Simulation summary

[ωB97M-V/C-PCM//B3LYP-D4] Si–Br cleavage of SiH3-Br by F⁻ (in water), associative pathway, 3 additional explicit waters, etchant concentration 1 mol/L (remark: this method missed its lab check; no saddle was found, so a constrained structure stands in for it): relative free energy of TS2 at 25 °C (Si-Br cleavage, separated reactants taken as zero) = -54.8 kJ mol⁻¹
[ωB97M-V/C-PCM//B3LYP-D4] aqueous cleavage of the Si-Ge bond of SiH2-Ge on an edge of a ten-atom cage cut from silicon and capped with H, as on a (100) face, with Si elsewhere (a cluster model of SiGe) by F⁻, associative pathway, 3 additional explicit waters, etchant concentration 1 mol/L (remark: this method missed its lab check; no saddle was found, so a constrained structure stands in for it): relative free energy of TS2 at 25 °C (Si-Ge cleavage, separated reactants taken as zero) = 59.0 kJ mol⁻¹
[ωB97M-V/C-PCM//B3LYP-D4] acid hydrolysis by H3O⁺ of the Si–H bond of the silicon model cluster Si(SiH3)F2–H in water, associative pathway, 3 additional explicit waters, etchant concentration 1 mol/L (remark: this method missed its lab check; in ωB97M-V/SMD it lies below a neighboring minimum, so is no barrier from that side; probably too high, as the hydronium must stay beside the bond): relative Gibbs energy of TS2 (hydrogen transfer, 25 °C, separated reactants as zero) = 81.7 kJ mol⁻¹
[LC-ωPBE-D3(BJ)/SMD//B3LYP-D4] Si–Si bond scission in SiH3-SiH3 (Si cluster model) by aqueous HF2⁻, associative pathway, 2 additional explicit waters, etchant concentration 1 mol/L (remark: this method missed its lab check; no saddle was found, so a constrained structure stands in for it): ΔG_TS2 (Si-Si breaking, T = 25 °C, relative to the free reactants) = 112.4 kJ mol⁻¹
[r2SCAN-D4/SMD//B3LYP-D4] aqueous cleavage of the In-O bond of In(OH)2(H2O)-OZn(OH)(H2O)2 (a cluster model of an oxide of In, Ga, Zn or Sn, such as IGZO or ITO) by H2O2 (keeping its O-O bond), 3 added explicit waters, c(etchant) = 1 mol/L, via initial addition of the new group to the metal (remark: this method missed its lab check; in ωB97M-V/SMD it lies below a neighboring minimum, so is no barrier from that side; includes the metal's uptake of water; the metal may hold too few waters; forms with a further bridge, which can be much lower, were left out): relative Gibbs energy of TS2 (hydrogen transfer, 25 °C, separated reactants as zero) = -30.5 kJ mol⁻¹
[LC-ωPBE-D3(BJ)/SMD//B3LYP-D4] cleavage of the Si–Cl bond in SiH(SiH3)2–Cl (a cluster model of halogen-etched silicon) by HF in aqueous solution, associative pathway, 3 additional explicit waters, etchant concentration 1 mol/L (remark: this method missed its lab check; in ωB97M-V/SMD it lies below a neighboring minimum, so is no barrier from that side): relative Gibbs energy of TS2 (hydrogen transfer, 25 °C, separated reactants as zero) = 4.5 kJ mol⁻¹
[ωB97M-V/SMD//B3LYP-D4] cleavage of the Si–As bond between SiH2(OH) and AsH2 by NH2O⁻ (aq), cluster model of arsenic-doped Si, associative pathway, 3 additional explicit waters, etchant concentration 1 mol/L (remark: this method missed its lab check; in ωB97M-V/SMD it lies below a neighboring minimum, so is no barrier from that side): relative free energy of TS2 at 25 °C (Si-As cleavage, separated reactants taken as zero) = -14.7 kJ mol⁻¹
[DLPNO-CCSD(T)/CBS//B3LYP-D4 plus ωB97M-V/SMD solvation] SiF3–N(CH3)2 + H2O (aqueous Si–N cleavage, SiCN cluster model), model with 3 extra explicit waters, reacting associatively in pure water (remark: this method missed its lab check; in ωB97M-V/SMD it lies below a neighboring minimum, so is no barrier from that side; a structure keeps a stray imaginary mode): relative Gibbs energy of TS2 (hydrogen transfer, 25 °C, separated reactants as zero) = 40.4 kJ mol⁻¹
[LC-ωPBE-D3(BJ)/SMD//B3LYP-D4] Si-O bond-breaking step in wet etching of low-k SiCOH (modeled by the Si(CH3)(OH)2-OSiH3 cluster) by HF in water, associative pathway, 4 additional explicit waters, etchant concentration 1 mol/L (remark: this method missed its lab check; in ωB97M-V/SMD it lies below a neighboring minimum, so is no barrier from that side): relative Gibbs energy of TS2 (hydrogen transfer, 25 °C, separated reactants as zero) = 55.2 kJ mol⁻¹, G_rel of the 3rd TS (Si-O bond-breaking step, T = 25 °C, zero at isolated reactants) = 55.1 kJ mol⁻¹
[DLPNO-CCSD(T)/CBS//B3LYP-D4 plus ωB97M-V/SMD solvation] aqueous Si-N scission with OH⁻ as the etching species (SiF3-NHCH3 cluster for SiCN), associative pathway, 3 additional explicit waters, etchant concentration 1 mol/L (remark: this method missed its lab check; in ωB97M-V/SMD it lies below a neighboring minimum, so is no barrier from that side): G(TS2, 2 H transfers) − G(separated reactants) at 25 °C = 20.6 kJ mol⁻¹
[PBE0-D3(BJ)/SMD//B3LYP-D4] aqueous cleavage of the Si-O bond of Si-OH at a corner of the cage Si4O6, whose other corners bear H (a cluster model of SiO2) by water, model with 3 extra explicit waters, reacting associatively in pure water (remark: this method missed its lab check; in ωB97M-V/SMD it lies below a neighboring minimum, so is no barrier from that side): relative Gibbs energy of TS2 (hydrogen transfer, 25 °C, separated reactants as zero) = 34.2 kJ mol⁻¹, Gibbs free energy of TS3 (H transfer) relative to the separated reactants at 25 °C = 35.1 kJ mol⁻¹
[PBE0-D3(BJ)/SMD//B3LYP-D4] H3PO4-assisted Si(NH2)(OH)2-NH2 + H2O reaction (aqueous Si–N cleavage, silicon nitride cluster model), associative pathway, 3 additional explicit waters, etchant concentration 1 mol/L (remark: this method missed its lab check): G(TS2, 2 H transfers) − G(separated reactants) at 25 °C = -21.6 kJ mol⁻¹
[PBE0-D3(BJ)/SMD//B3LYP-D4] aqueous cleavage of the Si-C bond of Si(OH)-CH2 at a corner of the cage Si4(CH2)6, whose other corners bear H (a cluster model of SiC) by water, dissociative pathway, +3 explicit H2O, plain water (remark: this method missed its lab check; no saddle was found, so a constrained structure stands in for it): Gibbs free energy of TS2 (Si–O bond formation) relative to the separated reactants at 25 °C = 107.0 kJ mol⁻¹
[LC-ωPBE-D3(BJ)/SMD//B3LYP-D4] aqueous cleavage of the Si-Si bond of SiF-Si at a corner of a ten-atom cage cut from silicon and capped with H, as on a (111) face (a cluster model of silicon) by water (helped by NH3), associative pathway, 3 additional explicit waters, etchant concentration 1 mol/L (remark: this method missed its lab check; no saddle was found, so a constrained structure stands in for it): ΔG_TS2 (Si-Si breaking, T = 25 °C, relative to the free reactants) = 59.3 kJ mol⁻¹
[DLPNO-CCSD(T)/CBS//B3LYP-D4 plus ωB97M-V/SMD solvation] the aqueous cleavage of the Si-O bond of Si(CH3)(OH)2-OSiH3 (a cluster model of a low-k organosilicate) by water, 2 further explicit waters, in pure water, associative path (remark: this method missed its lab check; in ωB97M-V/SMD it lies below a neighboring minimum, so is no barrier from that side): relative Gibbs energy of TS2 (hydrogen transfer, 25 °C, separated reactants as zero) = 120.2 kJ mol⁻¹
[LC-ωPBE-D3(BJ)/SMD//B3LYP-D4] aqueous F⁻-induced Si–Si bond cleavage of SiH2–SiH2 within the SiH2(SiH2)5 ring, a cluster model for a-Si, associative pathway, 3 additional explicit waters, etchant concentration 1 mol/L (remark: this method missed its lab check; no saddle was found, so a constrained structure stands in for it): ΔG_TS2 (Si-Si breaking, T = 25 °C, relative to the free reactants) = 116.0 kJ mol⁻¹, relative Gibbs energy of the third transition state (Si-O bond formation, 25 °C, separated reactants = 0) = 113.0 kJ mol⁻¹
[r2SCAN-D4/SMD//B3LYP-D4] nucleophilic cleavage of the Si–Br bond in SiH2(SiH3)–Br (a cluster model for Si following a halogen etch) by the F⁻ anion in aqueous media, associative pathway, 3 additional explicit waters, etchant concentration 1 mol/L (remark: this method missed its lab check; no saddle was found, so a constrained structure stands in for it): relative free energy of TS2 at 25 °C (Si-Br cleavage, separated reactants taken as zero) = -27.7 kJ mol⁻¹
[DLPNO-CCSD(T)/CBS//B3LYP-D4 plus ωB97M-V/SMD solvation] the aqueous cleavage of the Si-Br bond of SiH2(SiH3)-Br (a cluster model of silicon after a halogen's etch) by HF, 3 further explicit waters, etchant at 1 mol/L, associative path (remark: this method missed its lab check; no saddle was found, so a constrained structure stands in for it): relative free energy of TS2 at 25 °C (Si-Br cleavage, separated reactants taken as zero) = 10.7 kJ mol⁻¹
[LC-ωPBE-D3(BJ)/SMD//B3LYP-D4] the aqueous cleavage of the Ti-O bond of TiF3-OSi(OH)3 (a cluster model of a silicate of Ti) by H2O2 (keeping its O-O bond), 3 further explicit waters, etchant at 1 mol/L, a path on which the metal first binds the new group (remark: this method missed its lab check; in ωB97M-V/SMD it lies below a neighboring minimum, so is no barrier from that side; includes the metal's uptake of water; the metal may hold too few waters; forms with a further bridge, which can be much lower, were left out): relative Gibbs energy of TS2 (hydrogen transfer, 25 °C, separated reactants as zero) = -3.9 kJ mol⁻¹, Gibbs free energy of TS3 (H transfer) relative to the separated reactants at 25 °C = -10.0 kJ mol⁻¹, G_rel of the 4th TS (H transfer, 25 °C, zero at separated reactants) = -13.4 kJ mol⁻¹
[ωB97M-V/SMD//B3LYP-D4] aqueous cleavage of the Si-Si bond of Si(OH)-Si at a corner of a ten-atom cage cut from silicon and capped with H, as on a (111) face (a cluster model of silicon) by F⁻ with NH4⁺, extra explicit H2O: 3, etchant: 1 mol/L, preassociated, mechanism: associative (remark: this method missed its lab check; no saddle was found, so a constrained structure stands in for it): ΔG_TS2 (Si-Si breaking, T = 25 °C, relative to the free reactants) = 56.5 kJ mol⁻¹